1. hexagonal molybdenum boride (MoB₂) (P6₃/mmc): MACE-MPA-0 (machine-learned potential) C44 176.4 GPa, Poisson's ratio (Hill) 0.257, longitudinal acoustic velocity (polycrystalline average) 9.247 km s⁻¹, vt (polycrystal) 5.285 km s⁻¹, ΘD (elastic) 832.3 K; vs observed: MoB2 (phase not stated): Debye temperature = 534 K (calorimetric, low temperature, acoustic modes only convention, low-temperature heat capacity)
2. rhombohedral MgGeN₂ (R3m): PBEsol (remark: doubtful) minimum first-shell distance around Ge 1.774 angstrom, longest Ge–X distance (X = first-shell neighbor) 1.774 angstrom
3. monoclinic manganese lead sulfide (MnPbS₂) (C2/m): PBEsol (remark: doubtful: it includes the strain energy of another functional's geometry) ΔEf -0.43 eV/atom
4. rhombohedral CuAlSSe (R3m), -1.5% (112̄0) biaxial strain: PBE (remark: without LO-TO splitting) maximum zone-center phonon frequency (no LO-TO splitting) 510 1/cm
5. rhombohedral Mn-Fe compound Mn₂Fe₅ (R3̄m): MACE-MPA-0 (machine-learned potential) volume per atom 10.9 Å³ per atom
6. Zn2As2O7 (C2/m), +2% uniaxial strain along [010], other dimensions held: PBE effective mass of electrons 0.26 m0
7. trigonal magnesium cadmium zinc sulfide (MgCdZnS₃) (P3m1), +1.2% (0001) biaxial strain: HSE06@PBE calculated energy gap 2.54 eV
8. CdZnTe2 (P3m1), -3% uniaxial strain along [11-20]: MACE-MPA-0 (machine-learned potential) (remark: without LO-TO splitting) maximum zone-center phonon frequency (no LO-TO splitting) 159 1/cm
9. TiSiO4 (Pmma): PBE ΘD (elastic) 460.4 K
10. trigonal In₃Sb₂As (P3m1): PBE C44 18.15 GPa, Poisson's ratio (Hill) 0.285, longitudinal acoustic velocity (polycrystalline average) 3.508 km s⁻¹, vt (polycrystal) 1.922 km s⁻¹, ΘD (elastic) 196.6 K
11. tetragonal iron zirconium silicide (Fe₂ZrSi₂) (I4/mmm), +1.2% (001) biaxial strain: PBEsol lattice parameter along the a axis 3.853 angstrom, length of lattice vector c 9.200 angstrom, density 6.300 g cm⁻³, average nearest-neighbor distance 2.375 angstrom, minimum first-shell distance around Fe 2.226 angstrom, longest Fe–X distance (X = first-shell neighbor) 2.226 angstrom
12. stage-1 RbC₈, P = 16 GPa: PBE (remark: doubtful) N(E) within ~0.4 eV of EF 0.166 states/eV per atom
13. tetragonal LuCuSSe (I4₁md): r²SCAN effective mass of electrons 0.92 m0
14. trigonal SnTi₃C₂Ge₂ (P3m1): PET-OMAD-S (machine-learned potential) volume per atom 17.1 Å³ per atom
15. rock-salt ZrC (Fm-3m): r2SCAN+rVV10 (remark: without LO-TO splitting) maximum zone-center phonon frequency (no LO-TO splitting) 411 1/cm; vs observed: zone-centre TO phonon = 13 THz (zone-centre optical mode, TO and LO not distinguished)
16. tetragonal ZnPb₄SSe₄ (I4mm): LDA ΔEf -0.46 eV/atom
17. monoclinic ScAlS₂Se (P2/m): PET-OMat-S (machine-learned potential) ΔEf -1.15 eV/atom
18. monoclinic titanium niobium nitride (Ti₄NbN₅) (C2/m): GFN1-xTB (tight binding) compression modulus 239 GPa
19. monoclinic ordered GeSe₀.₅Te₀.₅ (Cm), -0.75% uniaxial deformation along [010]: r²SCAN volume per atom 26.0 Å³ per atom
20. monoclinic PdPtGeSi (Pm): r²SCAN minimum first-shell distance around Ge 2.475 angstrom, longest Ge–X distance (X = first-shell neighbor) 2.944 angstrom
21. antifluorite Mg₂Sn (Fm3̄m): vdW-DF-C09 lowest ω_opt(Γ) (< 0 if imaginary) 193.4 1/cm
22. trigonal Nb₄WCN₄ (P3m1): PET-OMat-S (machine-learned potential) ΔEf -0.82 eV/atom
23. In3GaAl4O12 (R3), at 10 GPa: PBEsol effective mass of electrons 0.32 m0
24. tetragonal rubidium indium telluride (RbInTe₂) (I4/mcm): PBEsol density 5.350 g cm⁻³, average nearest-neighbor distance 3.039 angstrom, lattice parameter along the a axis 8.770 angstrom, length of lattice vector c 7.353 angstrom, ⟨d⟩ from the Rb site to its 10 NNs 3.718 angstrom